DFT results

Formula; Space group; System; Method; Remark; Result
Al3Pd5; Pbam, #55; r2SCAN-optimized geometry with lattice parameters c < a < b; r2SCAN meta-GGA; -; "ballistic conductance per area (across the (001) plane) 0.468 ×10¹⁵ S/m²; ballistic conductance per area (across the (100) plane) 0.403 ×10¹⁵ S/m²; ballistic conductance per area (across the (010) plane) 0.424 ×10¹⁵ S/m²; ballistic conductance per area (across the (110) plane) 0.403 ×10¹⁵ S/m²; ballistic conductance per area (across the (101) plane) 0.436 ×10¹⁵ S/m²; ballistic conductance per area (across the (011) plane) 0.470 ×10¹⁵ S/m²"
MoHfGe; Pnma, #62; structure optimized with r2SCAN, axes chosen so that c > a > b; DFT (PBEsol); -; "ballistic conductance per area (across the (001) plane) 0.372 ×10¹⁵ S/m²; ballistic conductance per area (across the (100) plane) 0.367 ×10¹⁵ S/m²; ballistic conductance per area (across the (010) plane) 0.313 ×10¹⁵ S/m²; ballistic conductance per area (across the (110) plane) 0.331 ×10¹⁵ S/m²; ballistic conductance per area (across the (101) plane) 0.362 ×10¹⁵ S/m²; ballistic conductance per area (across the (011) plane) 0.318 ×10¹⁵ S/m²"
MoHfSi; Pnma, #62; structure optimized with r2SCAN, axes chosen so that c > a > b; LAK; -; "ballistic conductance per area (across the (001) plane) 0.332 ×10¹⁵ S/m²; ballistic conductance per area (across the (100) plane) 0.339 ×10¹⁵ S/m²; ballistic conductance per area (across the (010) plane) 0.298 ×10¹⁵ S/m²; ballistic conductance per area (across the (110) plane) 0.312 ×10¹⁵ S/m²; ballistic conductance per area (across the (101) plane) 0.333 ×10¹⁵ S/m²; ballistic conductance per area (across the (011) plane) 0.301 ×10¹⁵ S/m²"
Co3ZrB2; P6/mmm, #191; -; r2SCAN meta-GGA; "not checked against measurements; the lattice has imaginary phonons at 295 K in one or more functionals"; "ballistic conductance per area (across the (0001) plane) 1.12 ×10¹⁵ S/m²; ballistic conductance per area (across the (10-10) plane) 0.411 ×10¹⁵ S/m²; ballistic conductance per area (across the (11-20) plane) 0.406 ×10¹⁵ S/m²; ballistic conductance per area (across the (10-11) plane) 0.960 ×10¹⁵ S/m²; ballistic conductance per area (mean over all planes) 0.716 ×10¹⁵ S/m²"
Sn3Ca; Pm-3m, #221; r2SCAN lattice parameters and atomic positions; r2SCAN meta-GGA; the lattice has imaginary phonons at 295 K in one or more functionals; "ballistic conductance per area (across the (001) plane) 0.368 ×10¹⁵ S/m²; ballistic conductance per area (across the (110) plane) 0.376 ×10¹⁵ S/m²; ballistic conductance per area (across the (111) plane) 0.374 ×10¹⁵ S/m²"
Ag2Sr3; R-3, #148; r2SCAN lattice parameters and atomic positions; HSE06 hybrid DFT; -; "ballistic conductance per area (across the (0001) plane) 0.280 ×10¹⁵ S/m²; ballistic conductance per area (across the (10-10) plane) 0.231 ×10¹⁵ S/m²; ballistic conductance per area (across the (11-20) plane) 0.233 ×10¹⁵ S/m²; ballistic conductance per area (across the (10-11) plane) 0.244 ×10¹⁵ S/m²"
Au; Fm-3m; r2SCAN structure; r2SCAN + SOC; -; "ballistic conductance per area (across the (001) plane) 0.865 ×10¹⁵ S/m²; ballistic conductance per area (across the (110) plane) 0.900 ×10¹⁵ S/m²; ballistic conductance per area (across the (111) plane) 0.841 ×10¹⁵ S/m²"
CrB-type nickel monoboride; -; -; RPBE; not checked against measurements; "ballistic conductance per area (across the (001) plane) 0.808 ×10¹⁵ S/m²; ballistic conductance per area (across the (100) plane) 0.562 ×10¹⁵ S/m²; ballistic conductance per area (across the (010) plane) 0.678 ×10¹⁵ S/m²; ballistic conductance per area (across the (110) plane) 0.581 ×10¹⁵ S/m²; ballistic conductance per area (across the (101) plane) 0.651 ×10¹⁵ S/m²; ballistic conductance per area (across the (011) plane) 0.760 ×10¹⁵ S/m²"
RhNb; P4/mmm, #123; r2SCAN lattice parameters and atomic positions; DFT (PBEsol); the lattice has imaginary phonons at 295 K in one or more functionals; "ballistic conductance per area (across the (001) plane) 1.18 ×10¹⁵ S/m²; ballistic conductance per area (across the (100) plane) 1.20 ×10¹⁵ S/m²; ballistic conductance per area (across the (110) plane) 1.29 ×10¹⁵ S/m²; ballistic conductance per area (across the (101) plane) 1.32 ×10¹⁵ S/m²; ballistic conductance per area (across the (111) plane) 1.34 ×10¹⁵ S/m²"
D011 NiAl3; -; -; HSE06 hybrid DFT; not checked against measurements; "ballistic conductance per area (across the (001) plane) 0.485 ×10¹⁵ S/m²; ballistic conductance per area (across the (100) plane) 0.432 ×10¹⁵ S/m²; ballistic conductance per area (across the (010) plane) 0.547 ×10¹⁵ S/m²; ballistic conductance per area (across the (110) plane) 0.497 ×10¹⁵ S/m²; ballistic conductance per area (across the (101) plane) 0.466 ×10¹⁵ S/m²; ballistic conductance per area (across the (011) plane) 0.499 ×10¹⁵ S/m²"
Ga4Ba; I4/mmm, #139; r2SCAN lattice parameters and atomic positions; DFT (PBEsol); -; "ballistic conductance per area (across the (001) plane) 0.286 ×10¹⁵ S/m²; ballistic conductance per area (across the (100) plane) 0.462 ×10¹⁵ S/m²; ballistic conductance per area (across the (110) plane) 0.421 ×10¹⁵ S/m²; ballistic conductance per area (across the (101) plane) 0.445 ×10¹⁵ S/m²; ballistic conductance per area (across the (111) plane) 0.414 ×10¹⁵ S/m²"
CaCu5-type LaCu5; P6/mmm; -; r2SCAN + SOC; not checked against measurements; "ballistic conductance per area (across the (0001) plane) 0.894 ×10¹⁵ S/m²; ballistic conductance per area (across the (10-10) plane) 0.571 ×10¹⁵ S/m²; ballistic conductance per area (across the (11-20) plane) 0.584 ×10¹⁵ S/m²; ballistic conductance per area (across the (10-11) plane) 0.820 ×10¹⁵ S/m²; ballistic conductance per area (mean over all planes) 0.724 ×10¹⁵ S/m²"
HgHf2; I4/mmm, #139; r2SCAN lattice parameters and atomic positions; r2SCAN meta-GGA; the lattice has imaginary phonons at 295 K in one or more functionals; "ballistic conductance per area (across the (001) plane) 0.406 ×10¹⁵ S/m²; ballistic conductance per area (across the (100) plane) 0.557 ×10¹⁵ S/m²; ballistic conductance per area (across the (110) plane) 0.599 ×10¹⁵ S/m²; ballistic conductance per area (across the (101) plane) 0.547 ×10¹⁵ S/m²; ballistic conductance per area (across the (111) plane) 0.591 ×10¹⁵ S/m²"
PtBaAs; P2_13, #198; r2SCAN lattice parameters and atomic positions; HSE06 hybrid DFT; without dispersion, so weakly bound layers or chains may lie too far apart; "ballistic conductance per area (across the (001) plane) 0.0945 ×10¹⁵ S/m²; ballistic conductance per area (across the (110) plane) 0.0953 ×10¹⁵ S/m²; ballistic conductance per area (across the (111) plane) 0.0962 ×10¹⁵ S/m²"
TaMoN; P4/nmm; r2SCAN structure; LAK; the lattice has imaginary phonons at 295 K in one or more functionals; "ballistic conductance per area (across the (001) plane) 0.195 ×10¹⁵ S/m²; ballistic conductance per area (across the (100) plane) 0.729 ×10¹⁵ S/m²; ballistic conductance per area (across the (110) plane) 0.640 ×10¹⁵ S/m²; ballistic conductance per area (across the (101) plane) 0.680 ×10¹⁵ S/m²; ballistic conductance per area (across the (111) plane) 0.622 ×10¹⁵ S/m²"
Ru5Si3; Pbam; r2SCAN structure, axes c < a < b; HSE06 hybrid DFT; -; ballistic conductance per area (across the (111) plane) 0.489 ×10¹⁵ S/m²
Cs5Cd2Tl11; Amm2; r2SCAN structure, axes a < c < b; DFT (PBEsol); -; "ballistic conductance per area (across the (001) plane) 0.0358 ×10¹⁵ S/m²; ballistic conductance per area (across the (100) plane) 0.219 ×10¹⁵ S/m²; ballistic conductance per area (across the (010) plane) 0.0522 ×10¹⁵ S/m²; ballistic conductance per area (across the (110) plane) 0.210 ×10¹⁵ S/m²; ballistic conductance per area (across the (101) plane) 0.203 ×10¹⁵ S/m²; ballistic conductance per area (across the (011) plane) 0.0422 ×10¹⁵ S/m²"
OsNbTe4; Pmn2_1, #31; r2SCAN-relaxed structure, a < b < c; HSE06 hybrid DFT; without dispersion, so weakly bound layers or chains may lie too far apart; ballistic conductance per area (across the (111) plane) 0.198 ×10¹⁵ S/m²
VHfP; Pnma, #62; structure optimized with r2SCAN, axes chosen so that c > a > b; HSE06 hybrid DFT; -; "ballistic conductance per area (across the (001) plane) 0.305 ×10¹⁵ S/m²; ballistic conductance per area (across the (100) plane) 0.306 ×10¹⁵ S/m²; ballistic conductance per area (across the (010) plane) 0.261 ×10¹⁵ S/m²; ballistic conductance per area (across the (110) plane) 0.268 ×10¹⁵ S/m²; ballistic conductance per area (across the (101) plane) 0.307 ×10¹⁵ S/m²; ballistic conductance per area (across the (011) plane) 0.270 ×10¹⁵ S/m²"
rock salt scandium monoselenide; Fm-3m, #225; r2SCAN lattice parameters and atomic positions; r2SCAN + SOC; the lattice has imaginary phonons at 295 K in one or more functionals; "ballistic conductance per area (across the (001) plane) 0.709 ×10¹⁵ S/m²; ballistic conductance per area (across the (110) plane) 0.791 ×10¹⁵ S/m²; ballistic conductance per area (across the (111) plane) 0.830 ×10¹⁵ S/m²"
SnNiY; Pnma, #62; structure optimized with r2SCAN, axes chosen so that c > a > b; DFT (PBEsol); -; ballistic conductance per area (across the (111) plane) 0.475 ×10¹⁵ S/m²
Ni3Sn-type Rh3Mo; -; -; TASK; not checked against measurements; "ballistic conductance per area (across the (0001) plane) 0.873 ×10¹⁵ S/m²; ballistic conductance per area (across the (10-10) plane) 0.764 ×10¹⁵ S/m²; ballistic conductance per area (across the (11-20) plane) 0.769 ×10¹⁵ S/m²; ballistic conductance per area (across the (10-11) plane) 0.896 ×10¹⁵ S/m²; ballistic conductance per area (mean over all planes) 0.848 ×10¹⁵ S/m²"
CrB-type strontium monogermanide; -; r2SCAN-optimized geometry with lattice parameters c < a < b; LAK; -; "ballistic conductance per area (across the (001) plane) 0.205 ×10¹⁵ S/m²; ballistic conductance per area (across the (100) plane) 0.144 ×10¹⁵ S/m²; ballistic conductance per area (across the (010) plane) 0.0851 ×10¹⁵ S/m²; ballistic conductance per area (across the (110) plane) 0.141 ×10¹⁵ S/m²; ballistic conductance per area (across the (101) plane) 0.187 ×10¹⁵ S/m²; ballistic conductance per area (across the (011) plane) 0.195 ×10¹⁵ S/m²"
PbBa; Cmcm, #63; r2SCAN-optimized geometry with lattice parameters c < a < b; HSE06 hybrid DFT; -; ballistic conductance per area (across the (111) plane) 0.143 ×10¹⁵ S/m²